Calculated properties

DD-PBE0 on HSE06 geometries gives interstitial Fe in alpha-Al2O3 [R-3c] (charge -1, spin 1/2, about C1 symmetry, nucleus: Al with 6 O at 1.73 to 2.02 Å, 4.49 Å from the atom with the most spin) (remark: this charge is never the stable one) a quadrupole coupling eQVzz/h of ²⁷Al of -12.3 MHz and a net spin on the atom (in its Voronoi cell) of -0.004 electrons.